At the r2SCAN level, the (100) surface of RhP3 (space group Im-3) (ending in half a plane of P over P and Rh) shows a surface energy of 1.5 J/m². At the r2SCAN level, a (103)-oriented surface of Ru₂SmGe₂ (space group No. 139) (terminated by Ru over Ge) shows a surface energy of 1.5 J/m². At the r2SCAN level, a (001)-oriented surface of Ti₅ScN₄ (space group No. 12) (terminated by half a layer of Ti over Ti and N) shows a surface energy of 2.5 J/m². At the r2SCAN+rVV10 level, a (111)-oriented surface of rubidium hexabromoantimonate(IV) (Rb₂SbBr₆) (space group No. 225) (terminated by RbBr₃ over Sb) shows a surface energy of 0.1 J/m². According to r2SCAN+U, a (10-14)-oriented surface of O3-sodium chromite (space group No. 166) (terminated by O over NaCr) has a surface energy of 1.1 J/m². According to r2SCAN, a (110)-oriented surface of copper iron selenide (CuFeSe₂) (space group No. 111) (terminated by half a layer of FeSe over CuSe) has a surface energy of 0.5 J/m². According to r2SCAN, the (101) surface of Pt5ZnAs (space group P4/mmm) (ending in half a plane of Pt over Pt and Pt) has a surface energy of 1.7 J/m². According to r2SCAN, the (100) surface of TiGeO4 (space group I-4m2) (ending in TiGeO4 over TiGeO4) has a surface energy of 1.0 J/m². At the r2SCAN level, a (001)-oriented surface of D022 Pt₃V (terminated by half a layer of Pt over VPt) shows a surface energy of 2.0 J/m². At the r2SCAN level, a (001)-oriented surface of zinc monoarsenide (ZnAs) (space group No. 61) (terminated by Zn over As) shows a surface energy of 0.5 J/m². At the r2SCAN level, a (10-11)-oriented surface of Al₉Sr₅ (space group No. 166) (terminated by half a layer of Sr over Sr and Al) shows a surface energy of 0.8 J/m². According to r2SCAN+rVV10, a (100)-oriented surface of Ba₂O (space group No. 129) (terminated by half a layer of Ba₂O over Ba₂O) has a surface energy of 0.4 J/m². At the r2SCAN level, a (11-21)-oriented surface of dichromium nitride (Cr₂N) (space group No. 162) (terminated by half a layer of N over 3 Cr) shows a surface energy of 1.7 J/m². At the r2SCAN level, a (0001)-oriented surface of dolomite calcium magnesium carbonate (space group No. 148) (terminated by half a layer of Mg over CO₃) shows a surface energy of 1.0 J/m². At the r2SCAN+rVV10 level, the (201) surface of α-As2Te3 (space group C2/m) (ending in Te over Te and As) shows a surface energy of 0.2 J/m². According to r2SCAN, a (0001)-oriented surface of Sn₃Zr₅B (space group No. 193) (terminated by half a layer of Zr₂B over Zr₃Sn₃) has a surface energy of 1.6 J/m². At the r2SCAN level, a (100)-oriented surface of γ-lithium phosphate (terminated by Li₂O₂ over PO) shows a surface energy of 0.6 J/m². At the r2SCAN level, the (10-11) surface of Y2Rh3Ge (space group R-3m) (ending in half a plane of Rh over Y) shows a surface energy of 1.7 J/m². At the r2SCAN level, a (101)-oriented surface of InRu₂Y₆ (space group No. 71) (terminated by half a layer of In over Ru) shows a surface energy of 1.1 J/m². At the r2SCAN+rVV10 level, the (010) surface of Sr5In2P6 (space group Pbam) (ending in half a plane of Sr over Sr and P) shows a surface energy of 1.0 J/m². At the r2SCAN+rVV10 level, a (100)-oriented surface of AlInBa₂Se₅ (space group No. 36) (terminated by AlInBa2Se5 over AlInBa2Se5) shows a surface energy of 0.6 J/m². According to r2SCAN, a (11-1)-oriented surface of baddeleyite-type niobium oxynitride (terminated by O over N) has a surface energy of 1.3 J/m². At the r2SCAN level, the (101) surface of BaLa2PtO5 (space group P4/mbm) (ending in La over 2 O) shows a surface energy of 1.2 J/m². According to r2SCAN, a (10-10)-oriented surface of Pb₃Zr₅Sb (space group No. 193) (terminated by Pb over Zr) has a surface energy of 1.3 J/m².